First-principles data

With r2SCAN+rVV10, we obtain for wurtzite zinc(II) sulfide a magnetic moment per atom of 0.0 μ_B/atom.

With r2SCAN meta-GGA, we obtain for Ga2IBr4Cl3 (P2) a principal component of the electric field gradient at the iodine nucleus of 200.86 10²¹ V/m², an asymmetry parameter of the electric field gradient at the iodine site of 0.01 and a highest ¹²⁷I NQR frequency of 1002.4 MHz.

Calculations on Li3Ge2Cl7 (P1) with DFT (PBEsol) (remark: without LO-TO splitting) yield an ω_max(Γ) of 377 1/cm.

With phonons at Γ and the response to a field (r2SCAN), we obtain for ZnBe4Se5 (I-4m2) (temperature: 300, bands: hse06, carriers: holes, doping: 19) an ε_static as supplied to AMSET of 8.0 and an effective polar-optical-phonon (POP) energy of 50 meV.

Calculations on NaLaPdO3 (C2/m) with r2SCAN meta-GGA yield a theoretical smallest direct gap of 1.10 eV.

Experiment gives ReSi (P213) a density of 13.1 g/cm³ (FeSi type (B20), X-ray). With r2SCAN meta-GGA, we obtain for FeSi-type rhenium monosilicide a ρ of 13.13 g/cm^3, an E_compound − E_competing phases of 52 meV/atom, an atomization energy per atom of 6.40 eV per atom and a D(E_F) of 0.62 per eV per atom.

Calculations on LiIrO3 (R3c) with r2SCAN, for the best-conducting or the mean polarisation yield an E_pl of the lowest plasmon mode (best-conducting or average polarization) of 1.99 eV.

Calculations on Na2TlAs5S9 (P1) with r2SCAN+rVV10 yield a theoretical band gap of 1.3 eV.